First-principles data

According to HSE12s, Co at the Au position in A15 Ta3Au (substitution level 1/8) has a density of states within about 0.4 eV of the Fermi level of 0.891 states/eV per atom.

According to HISS, Sb at the Se position in a sheet of ordered SnS1.5Se0.5 (substitution level 1/6) has a calculated widest gap near the Fermi level of 1.090 eV, a calculated gap between filled and empty levels of 1.090 eV, a net spin moment of the cell of 1 μB and a largest spin moment on one atom of 0.380 μB.

According to BEEF-vdW, Ti3MoCo2Si2Ge (Pm) has a volume of 14 Å³ per atom.

According to HSE06, ordered PbSn2S1.5Se1.5(110) surface (P2/m) (slab thickness = 7.2 Å) has an ionization potential of 5.2 eV.

At the HSE06 level, Mn substituting for Pt in B20 PtAl (P213) (1 in 16) shows a density of states within about 0.4 eV of the Fermi level of 0.119 states/eV per atom, a spin polarisation near the Fermi level of -27.47 %, a net spin moment of the cell of 4.354 μB and a largest spin moment on one atom of 4.126 μB.

At the HSE06 level, La6CN2(110) surface (P-1) (slab thickness = 9.3 Å) (remark: doubtful: the cells may differ in a second way, such as a distortion that only some of them made, so their differences needn't come from the stated change) shows a density of states within about 0.2 eV of the Fermi level of 0.717 states/eV per atom.

According to PET-OMAD-S (machine-learned potential), Sc at the Hf position in ordered Hf0.5Ti0.5Ga (P4/mmm) (substitution level 1/8) has a substitution energy of -0.2 eV.

According to HSEsol+SOC, the (010) surface of LuPtAl (Pnma) (8.7 Å film) (remark: doubtful: it includes the strain energy of another functional's geometry) has a surface energy of 1.8 J/m².